Computed values

Formula, Space group, Case, Method, Calculated electronic band gap [eV]
tetragonal Ge₂Rh₄Y(001) surface, "P4₂/mnm, no. 136", t_film = 5.8 Å, HSE06 hybrid DFT, 0.00
monoclinic Mo₂Se₄Te₂Zr, "Cm, no. 8", "atomically thin sheet, 1L", rVV10, 0.00
hexagonal CMo₂Ta(112̄0) surface, "P6₃/mmc, no. 194", t_film = 6.0 Å, HSE06 hybrid DFT, 0.00
Ga3AlPSb3, P3m1, "(11-20) surface, 6.3 Å film", DFT (PBEsol), 0.41